r2SCAN molecular dynamics predicts that the recoil ejection of Si from the surface of bare Si(111), with adatoms and rest atoms (2×2) (single trajectory, 6.834 eV recoil of the topmost Si atom along the outward surface normal, 4 Si–Si bonds to the substrate, cell area 1.54 nm², T = 0 K) has a potential energy gain after 8.04 fs of 1.00 eV, a potential energy gain after 17.19 fs of 2.62 eV, a potential energy gain after 26.39 fs of 3.84 eV, a potential energy gain after 40.66 fs of 4.76 eV, a potential energy gain after 59.53 fs of 5.08 eV and a potential energy gain after 82.85 fs of 5.41 eV.